{"compound": "Al2InGaSe2S2", "space_group": "Cm", "method": "r²SCAN+D3(BJ)", "remark": "doubtful: the cell and its end members may not have kept one structure", "energy of mixing from In3GaSe2S2 and Al3GaSe2S2 in the Cm structure [meV/atom]": -7.173}